Computed values

Task: estimate the r2SCAN result for the (20-25) facet of niobium oxide Nb3O (space group R-3c, No. 167).
Answer: work function 3.7 eV

Task: estimate the r2SCAN result for the (100) surface of ThC (space group C2/m).
Answer: work function 2.9 eV

Task: estimate the r2SCAN result for the (001) surface of Mn5B3 (space group I4/mcm).
Answer: work function 4.6 eV

Task: estimate the r2SCAN result for the (101) facet of WFe4B2P (space group I4/mcm, No. 140).
Answer: work function 4.6 eV

Q: What does r2SCAN give for the (100) facet of zirconium gallium antimonide Zr5Ga2Sb2 (space group Cmce, No. 64)?
A: The work function is 4.5 eV.

Task: estimate the r2SCAN result for the (210) facet of TaMn intermetallic (space group Pm-3m, No. 221) (no spin).
Answer: work function 4.2 eV

Task: estimate the r2SCAN result for the (100) facet of LaCoNi4 intermetallic (space group Cmmm, No. 65).
Answer: work function 3.7 eV

Q: What does r2SCAN give for the (101) facet of Mo4CP2 (space group Pbam, No. 55)?
A: The work function is 4.5 eV.

When Fe2B (I4/mcm) is measured, the work function is 3.3 eV.
Task: estimate the r2SCAN result for the (312) facet of tetragonal Fe2B.
Answer: work function 4.4 eV

Task: estimate the r2SCAN result for the (01-13) facet of strontium thorium hydride SrTh2H6 (space group P-3m1, No. 164).
Answer: work function 2.6 eV

Task: estimate the r2SCAN result for the (211) surface of Co2B (space group I4/mcm).
Answer: work function 5.0 eV

Task: estimate the r2SCAN result for the (211) facet of hafnium iron phosphide HfFe4P2 (space group P4_2/mnm, No. 136).
Answer: work function 4.3 eV

Task: estimate the r2SCAN result for the (130) facet of titanium phosphide Ti2P (space group Pnnm, No. 58).
Answer: work function 4.2 eV

In experiments on MoSi2 (I4/mmm), the work function is 4.5 eV (approximate mid-value of reported values).
Q: What does r2SCAN give for the (101) facet of α-MoSi2?
A: The work function is 5.1 eV.

Q: What does r2SCAN give for the (100) facet of FeNi2 intermetallic (space group Cmmm, No. 65)?
A: The work function is 4.7 eV.

Measurements on ZrB2 (P6/mmm) find a work function of 3.6 eV (thermionic emission).
Task: estimate the r2SCAN result for the (10-12) facet of AlB2-type ZrB2 (space group P6/mmm, No. 191).
Answer: work function 3.9 eV